Calculated properties

crystal	symmetry	case	method	remark	surface energy σ [J/m^2]
Li₈Sb(101̄3) surface	P3̄m1	-	r2SCAN	-	0.52
Heusler ScCu₂Al(221) surface	-	-	PBEsol	-	1.74
cristobalite-type PON(100) surface	I2₁2₁2₁	-	r2SCAN	-	1.26
LiAgTe₆(11̄2) surface	P1	-	r2SCAN+rVV10	-	0.37
Pd₅InAs(100) surface	P4/mmm	-	r2SCAN	-	1.38
Cu₂AuVSe₄(101̄1) surface	P3₁	-	r2SCAN	may be polar	0.51
Ag₂Ti₄O₉(101̄3) surface	P3̄c1	-	r2SCAN	-	0.98
half-Heusler LiMgP(111) surface	F4̄3m	-	r2SCAN+rVV10	may be polar	0.91
HfTaPS(001) surface	Imm2	-	r2SCAN	-	1.59
Si₁₆BC₁₄N(104) surface	P4̄2m	-	r2SCAN	may be polar	3.09
CaAu₅(100) surface	F4̄3m	-	r2SCAN	-	0.86
SrOsRhP2	I-4m2	(001) surface	r2SCAN	-	0.80
Sr₃Al₂P₄(201) surface	C2/c	-	r2SCAN+rVV10	-	0.85
CdGa₆As₄Se₄(001) surface	P4̄2m	-	r2SCAN+rVV10	-	0.60
Mo₂AlSi₃(112̄2) surface	P3₁12	-	r2SCAN	-	2.18
Sc₂GaAl₅(001) surface	P4/mmm	-	r2SCAN+rVV10	-	1.40
Ag₂AuGe₂Si₃P₆(312) surface	I4̄2m	-	r2SCAN	may be polar	1.06
Bi₂Nb₃Te₅(211) surface	I4̄3m	-	r2SCAN+rVV10	may be polar	1.05
GeSiB₆(010) surface	Imma	-	r2SCAN	-	1.99
Sr₂Ir(331) surface	Fm3̄m	-	r2SCAN	-	0.61
Na₅LiAl₂F₁₂(0001) surface	R3	-	r2SCAN	may be polar	0.78
CaCu₄Si₃(112) surface	P4/mmm	-	r2SCAN	-	1.17
Tl₃SbS₃(0001) surface	R3m	-	r2SCAN+rVV10	-	0.32
Y₈CoAl₇W₈O₄₈(100) surface	P1	no spin	r2SCAN+rVV10	-	1.53
Rh₃AlBi₂(0001) surface	P6̄2m	-	r2SCAN	-	0.69
SrSnTe₂(311̄) surface	C2/m	-	r2SCAN	-	0.21
CsRbTlAsTe₃(321) surface	P2₁3	-	r2SCAN+rVV10	-	0.33
Na₅Ge₂Se₅(111) surface	P1̄	-	r2SCAN+rVV10	-	0.35
Sr₃Bi₂O(021) surface	Cmcm	-	r2SCAN+rVV10	perhaps lowered by a distortion	0.69
Aurivillius-phase SrBi₂Ta₂O₉(110) surface	Cmc2₁	-	r2SCAN	-	1.08
monoclinic BaBiO₃(011) surface	C2/m	-	r2SCAN	-	0.65
SrCaAg₂As₂(101̄1) surface	P3̄m1	-	r2SCAN+rVV10	-	0.90